Relaxed structures from a DFT study of the aqueous cleavage of the Si-Ge bond of SiH2(GeH3)-GeH3 (a cluster model of SiGe) by water; 6 further explicit waters

They can include metastable forms and fragments. Learned potentials proposed many of the starting structures.

The reactants' complex (2 Ge, 22 H, 7 O and 1 Si atoms, singlet), relaxed in B3LYP-D4 in a continuum of water:
32
pbc="F F F"
Ge 2.892 0.13 1.26
Si 0.571 -0.283 1.637
Ge 0.145 -2.564 2.202
O -1.838 2.749 1.101
O -0.427 -2.718 -1.602
O 0.57 3.183 -0.164
O 1.367 -0.807 -2.334
O -2.624 -1.571 -0.44
O -2.497 1.081 -1.051
O -0.019 1.506 -2.267
H 3.401 -0.694 0.056
H 3.146 1.623 0.951
H 3.739 -0.255 2.49
H -0.183 0.074 0.414
H 0.094 0.586 2.746
H -1.373 -2.85 2.224
H 0.795 -3.523 1.182
H 0.716 -2.898 3.596
H -0.947 2.957 0.727
H -2.314 3.593 1.099
H -0.033 -3.288 -0.923
H 0.737 -1.514 -2.036
H 1.374 2.866 0.276
H 0.445 2.579 -0.936
H 0.515 0.666 -2.312
H 2.078 -0.806 -1.674
H -1.216 -2.308 -1.162
H -2.522 -1.67 0.519
H -2.578 -0.593 -0.609
H -2.372 1.652 -0.258
H -1.66 1.203 -1.554
H 0.018 1.891 -3.155

The products' complex (2 Ge, 22 H, 7 O and 1 Si atoms, singlet), relaxed in B3LYP-D4 in a continuum of water:
32
pbc="F F F"
Ge -1.511 0.769 -2.816
Si -1.582 2.101 -0.828
Ge -3.125 -1.447 0.913
O 1.918 -0.816 -2.312
O 0.766 -2.295 -0.324
O -0.299 0.696 2.626
O 1.584 -1.146 2.043
O -0.28 1.845 0.164
O 2.107 1.501 -0.849
O 3.605 0.547 1.27
H -0.351 1.206 -3.735
H -1.342 -0.732 -2.514
H -2.827 0.952 -3.605
H -2.789 1.783 -0.025
H -1.663 3.535 -1.225
H -4.37 -1.048 0.102
H -3.151 -0.735 2.278
H -3.111 -2.971 1.129
H 2.681 1.229 -0.092
H 2.788 -1.205 -2.486
H 1.047 -1.91 0.542
H -0.193 -2.15 -0.355
H -0.348 1.134 1.74
H -1.178 0.31 2.763
H 0.862 -0.521 2.328
H 1.721 -1.751 2.788
H 0.64 1.722 -0.238
H -1.865 -1.023 0.145
H 1.514 -1.392 -1.613
H 2.067 0.698 -1.424
H 3.755 1.193 1.977
H 2.931 -0.079 1.633

An intermediate (2 Ge, 22 H, 7 O and 1 Si atoms, singlet), relaxed in B3LYP-D4 in a continuum of water:
32
pbc="F F F"
Ge 0.205 -1.229 2.653
Si 1.47 -0.344 0.822
Ge 1.735 1.891 2.104
O 1.903 -1.267 -2.886
O 1.212 -1.844 -0.294
O -1.755 1.948 0.477
O -2.691 -0.635 0.45
O -1.147 -1.992 -1.123
O -0.74 -0.539 -3.185
O -1.116 2.008 -2.24
H -0.491 -2.591 2.388
H 1.122 -1.431 3.886
H -0.902 -0.245 3.105
H 2.944 -0.547 0.835
H 0.825 0.458 -0.25
H 2.704 2.953 1.463
H 0.395 2.732 2.144
H 2.155 1.974 3.617
H 2.565 -0.559 -2.874
H 1.757 -1.498 -1.933
H 1.569 -2.679 0.05
H -1.747 -1.478 -0.476
H -2.444 2.594 0.7
H -1.006 2.167 1.064
H -0.314 2.543 -2.34
H -2.344 0.288 0.532
H -0.166 -1.993 -0.727
H -2.708 -0.984 1.355
H -1.07 -1.415 -1.978
H -0.853 0.392 -2.865
H 0.237 -0.692 -3.205
H -1.302 2.011 -1.272

An intermediate (2 Ge, 22 H, 7 O and 1 Si atoms, singlet), relaxed in B3LYP-D4 in a continuum of water:
32
pbc="F F F"
Ge -0.364 -2.158 -2.81
Si -1.365 -2.274 -0.647
Ge -1.925 -0.485 3.226
O -0.275 3.11 0.99
O 1.763 -0.413 0.761
O 0.744 1.544 -2.722
O 2.852 0.245 -1.671
O -0.905 -0.896 0.192
O -0.973 1.509 -0.855
O 1.15 1.54 2.638
H 1.171 -2.063 -2.701
H -0.875 -0.929 -3.588
H -0.717 -3.424 -3.618
H -2.847 -2.333 -0.744
H -0.902 -3.477 0.092
H -0.902 0.367 4.12
H -3.21 0.362 3.639
H -2.129 -1.633 4.311
H -0.675 2.176 -0.118
H 0.287 2.582 1.626
H 0.832 -0.66 0.548
H 2.155 -1.208 1.155
H 1.546 1.058 -2.38
H 0.402 0.994 -3.444
H 2.961 -0.588 -2.158
H 2.506 -0.027 -0.785
H -0.962 0.583 -0.454
H -1.275 -0.791 1.154
H 0.297 3.823 0.663
H -0.27 1.525 -1.621
H 1.439 0.831 2.015
H 0.463 1.112 3.185
